BaLaCuO4 (I4mm, tetragonal), +1% isotropic strain within the (001) plane by r²SCAN → electronic density of states near the Fermi level (within about 0.2 eV) 0.247 states/eV per atom, strain energy E_s 1.282 meV atom⁻¹, mean in-plane stress σ_∥ (positive = tensile) 1.558 GPa